{"formula": "HoBi", "sg": "Fm-3m", "case": "(001) surface, 6.3 Å film", "xc": "DFT (PBEsol)", "surface energy [J m⁻²]": 0.6}
{"formula": "Mg3Zn2CdO6", "sg": "P31m", "case": "Cu substituting for Zn, 1 in 6", "xc": "vdW-DF-C09", "total spin magnetic moment of the cell [μ_B]": 1, "maximum local spin moment [μ_B]": 0.570}
{"formula": "SnPbSi2S6", "sg": "No. 146", "xc": "PBE0@PBE", "theoretical electronic band gap [eV]": 2.3}
{"formula": "Ti2AlN", "sg": "No. 194", "case": "neutral C in an interstitial position (C(i)), periodic cell with 32 atoms", "xc": "optB88-vdW", "DOS within ~0.4 eV of EF [states/eV per atom]": 0.489}
{"formula": "In2CTe", "sg": "No. 160", "case": "Cl at the Te position (Cl(Te)), 1/7 substitution", "xc": "PBE+D4", "remark": "doubtful", "DOS within ~0.4 eV of EF [states/eV per atom]": 0.149}
{"formula": "SnHfSiO6", "sg": "No. 3", "xc": "MACE-MPA-0+D3(BJ) (machine-learned potential)", "formation energy per atom [eV atom⁻¹]": -2.6}
{"formula": "ordered InTe0.5Se0.5", "sg": "No. 8", "xc": "r2SCAN+D3(BJ)", "cell volume per atom [Å^3/atom]": 33}
{"formula": "Al2CoCu", "sg": "No. 123", "case": "(110) surface plane, 4.0 Å thick film", "xc": "DFT (PBEsol)", "average nearest-neighbour interatomic distance [Å]": 2.473, "film thickness measured between the outermost atomic centers [Å]": 2.054, "shortest nearest-neighbor distance [Å]": 2.441}
{"formula": "Sn2GeSeTe2", "sg": "No. 156", "case": "(11-20) surface plane, 6.4 Å thick film", "xc": "DFT (PBEsol)", "average nearest-neighbour interatomic distance [Å]": 2.715, "film thickness measured between the outermost atomic centers [Å]": 4.334, "shortest nearest-neighbor distance [Å]": 2.561}
{"formula": "alpha-PbF2", "sg": "No. 62", "case": "(010) surface plane, 7.7 Å thick film", "xc": "LAK", "remark": "doubtful: it includes the strain energy of another functional's geometry", "surface energy [J m⁻²]": 0.4}
{"formula": "InGaPAs", "sg": "No. 8", "case": "(010) surface plane, 10.2 Å thick film", "xc": "DFT (PBE)", "electron affinity χ [eV]": 4.0}
{"formula": "fluorite CaF2", "xc": "SCAN", "remark": "doubtful: it includes the strain energy of another functional's geometry", "formation energy per atom [eV atom⁻¹]": -4.2, "experimental value": "formation enthalpy -291.5 kcal/mol (298 K)"}
{"formula": "Sb6SSe2Te6", "sg": "No. 8", "case": "nanosheet, 1-layer slab", "xc": "HSE06@PBE", "remark": "doubtful", "electron affinity χ [eV]": 3.8}
{"formula": "beta-InGaO3", "case": "(001) surface plane, 11.8 Å thick film", "xc": "RPBE", "remark": "doubtful: it includes the strain energy of another functional's geometry", "surface energy [J m⁻²]": 1.0}
{"formula": "TiNb2MoN4", "sg": "No. 164", "xc": "DFT (PBEsol)", "formation energy per atom [eV atom⁻¹]": -1.2}
{"formula": "ordered Sn1.5Ge0.5C", "sg": "No. 156", "case": "(11-20) surface plane, 5.7 Å thick film", "xc": "DFT (r2SCAN)", "theoretical electronic band gap [eV]": 0.0}
{"formula": "In2Ga2AlP5", "sg": "R3m", "xc": "DFT (PBE)", "lattice constant a [Å]": 4.015, "c-axis length [Å]": 49.40, "mass per unit volume [g/cm3]": 3.980, "average nearest-neighbour interatomic distance [Å]": 2.428, "shortest nearest-neighbor distance [Å]": 2.367}
{"formula": "ScInGaAlO6", "sg": "Cm", "xc": "DFT (LDA)", "mass per unit volume [g/cm3]": 5.517, "average nearest-neighbour interatomic distance [Å]": 1.895, "lattice constant a [Å]": 11.70, "unit-cell parameter b [Å]": 3.109, "c-axis length [Å]": 5.873, "angle between the a and c axes of the conventional cell [deg]": 96.45}
{"formula": "HfZrTi2O8", "sg": "No. 8", "xc": "DFT (PBE)", "remark": "doubtful: it includes the strain energy of another functional's geometry", "formation energy per atom [eV atom⁻¹]": -3.2}
{"formula": "GeBi2Te4", "sg": "No. 166", "xc": "r2SCAN+rVV10", "formation energy per atom [eV atom⁻¹]": -0.2, "experimental value": "formation enthalpy -114 kJ/mol"}
{"formula": "W3S5Se", "sg": "No. 8", "case": "nanosheet, thickness of 2 layers", "xc": "DFT (LDA)", "remark": "doubtful", "ionization potential (IP) [eV]": 5.2}
{"formula": "Th2Cu", "sg": "I4/mcm", "case": "(101) surface, 4.4 Å film", "xc": "DFT (r2SCAN)", "surface energy [J m⁻²]": 1.3}
{"formula": "WSeTe", "sg": "No. 8", "case": "Nb at the W position (Nb(W)) (next to 1 Se and 5 Te), 1/8 substitution", "xc": "DFT (LDA)", "theoretical largest gap near EF [eV]": 0.602, "theoretical energy gap between occupied and unoccupied states [eV]": 0.000}
{"formula": "InAlGa2P4", "sg": "No. 8", "case": "(010) surface plane, 5.9 Å thick film", "xc": "PBE+D3(BJ)", "electron affinity χ [eV]": 4.5}
{"formula": "ε-In2S3", "case": "Pb at the In position (Pb(In)), 1/12 substitution", "xc": "PBE0", "theoretical largest gap near EF [eV]": 0.386, "theoretical energy gap between occupied and unoccupied states [eV]": 0.000, "experimental value": "undoped In2S3 (I41/amd): band gap 2.1 eV"}
{"formula": "ordered Cd0.5Zn0.5Te", "sg": "No. 160", "case": "(11-20) surface plane, 6.8 Å thick film", "xc": "PW91", "theoretical minimum direct band gap [eV]": 1.582}
{"formula": "Ga2AlAs2Sb", "sg": "P3m1", "case": "(11-20) surface, 6.3 Å film", "xc": "optB88-vdW", "remark": "doubtful: it includes the strain energy of another functional's geometry", "surface energy [J m⁻²]": 0.7}
{"formula": "AgIn", "sg": "No. 156", "case": "(11-20) surface plane, 8.2 Å thick film", "xc": "PET-MAD-S 1.6 (machine-learned potential)", "surface energy [J m⁻²]": 0.5}
{"formula": "ordered CdS0.2Te0.8", "sg": "No. 44", "xc": "Stillinger-Weber (force field)", "cell volume per atom [Å^3/atom]": 32}
{"formula": "PtTe2", "sg": "P-3m1", "case": "(10-10) surface, 14.0 Å film", "xc": "WC", "DOS within ~0.2 eV of EF [states/eV per atom]": 0.393}
{"formula": "TiVO4", "sg": "No. 1", "case": "neutral vacant vanadium site (Va(V)), 36-atom cell, μi = μi(pure element)", "xc": "DFT (r2SCAN)", "remark": "doubtful: it includes the strain energy of another functional's geometry", "formation energy [eV]": 6.1}
{"formula": "TiGeSi", "sg": "No. 15", "case": "(001) surface plane, 4.3 Å thick film", "xc": "DFT (r2SCAN)", "DOS within ~0.2 eV of EF [states/eV per atom]": 0.652}